Calculated properties

With r²SCAN, we obtain for CaFe4Sn6 (I-42m) an elastic stiffness constant C11 of 124 GPa, an elastic stiffness constant C12 of 21.4 GPa, an elastic stiffness constant C13 of 42.5 GPa, an elastic stiffness constant C33 of 120 GPa, an elastic stiffness constant C44 of 41.8 GPa and an elastic stiffness constant C66 of 22.2 GPa.
Calculations on tetragonal Sc2VGaC (#123) with r²SCAN yield a bare Drude plasma energy of 2.30 eV, a minimum unscreened ħω_p over polarizations of 2.16 eV, an energy of the lowest-lying plasmon of 15.29 eV, an opaque-surface solar absorptance α_sol of 51 %, a luminous transmittance T_lum for a 10 nm thin film of 23 % and a hyperbolic bandwidth of 0.00 eV.
With r²SCAN, we obtain for tetragonal magnesium thioaluminate (#82) a Bader partial charge averaged over Mg sites of 1.68 e, a Bader partial charge averaged over Al sites of 2.35 e and a Bader partial charge averaged over S sites of -1.59 e.
With r²SCAN, we obtain for tetragonal Ag2MnGeS4 (#82) an electron DOS mass m_de of 0.30 m₀, a 300 K effective density of conduction-band states N_C of 4e+18 per cm³, a separation between the lowest conduction band and the next one of the same spin of 0.41 eV, a m_h* of 2.9 m₀, a valence-band density-of-states effective mass of 6.9 m₀ and a valence-band effective DOS at 300 K of 4.6e+20 per cm³.
Calculations on cubic La6YS8 (#225) with r²SCAN+rVV10 yield a bare Drude plasma energy of 3.64 eV, an energy of the lowest-lying plasmon of 1.90 eV, a width Δ(ħω) of the transparency band above the plasmon of 0.00 eV, an opaque-surface solar absorptance α_sol of 53 %, a luminous transmittance T_lum for a 10 nm thin film of 81 % and an absorptive part ε_2 of the interband dielectric function averaged from 800 to 2500 nm of 4.7.
With r²SCAN, we obtain for MgZn4Ga5 (C2/m) a Bader partial charge averaged over Mg sites of 1.49 e, a Bader partial charge averaged over Zn sites of -0.13 e and a Bader partial charge averaged over Ga sites of -0.19 e.
With r²SCAN shifted to the HSE06 gap, we obtain for rhombohedral CaY2SnO6 (#148) a real part of the refractive index at 589 nm with the electric field perpendicular to c of 1.92 and a c-axis refractive index at 589 nm of 1.88.
Calculations on hexagonal Ir5B4 (#194) with r²SCAN yield a reflectivity (450 nm) of 49 %, a reflectivity (550 nm) of 45 %, a reflectivity (633 nm) of 51 % and a reflectivity (650 nm) of 52 %.
With r²SCAN, we obtain for MgTiF6 (R-3) a heat of formation of -3.77 eV per atom.
With r²SCAN, we obtain for triclinic MgCdS2 (#1) a linear pressure coefficient of E_g of 54.4 meV/GPa, a calculated band gap volume deformation potential of -3.11 eV, a calculated V(∂E_g^dir/∂V) of -3.11 eV and a bulk modulus of 57.1 GPa.
With r²SCAN+rVV10, we obtain for NH4NaSO4·2H2O (P212121) an electron DOS mass m_de of 0.55 m₀, a 300 K effective density of conduction-band states N_C of 1e+19 per cm³, an energy separation to the next conduction band of 0.75 eV, a m_h* of 26 m₀, a valence-band density-of-states effective mass of 16 m₀ and a valence-band effective DOS at 300 K of 1.6e+21 per cm³.
Calculations on monoclinic LuScCoSi2 (#12) with r²SCAN yield a heat of formation of -0.79 eV per atom.
Calculations on hexagonal YPd3Zn2 (#191) with r²SCAN yield a NN Pd–Zn separation of 2.54 Å and a NN Y–Zn separation of 3.17 Å.
Calculations on MgHf3Pt2 (Pmc21) with r²SCAN yield a N_5d(E_F) of Hf in states/(eV·Hf atom) of 0.86 and a N_5d(E_F) of Pt in states/(eV·Pt atom) of 0.14.
With r²SCAN + SOC, we obtain for tetragonal C29H32N4O4 (#82) a spin-orbit-induced spin splitting in the valence band of 0.00 meV and a conduction band spin-splitting energy of 0.00 meV.
With r²SCAN+rVV10, we obtain for Rb2TlYCl6 (P21/c) a main component V_zz of the EFG tensor at Rb of -1.93 ×10²¹ V/m², a η of the EFG at Rb of 0.77, an abs(C_Q) for Rb of 6.22 MHz, a highest NQR transition frequency for Rb of 3.40 MHz, a main component V_zz of the EFG tensor at Tl of 3.67 ×10²¹ V/m² and a η of the EFG at Tl of 0.91.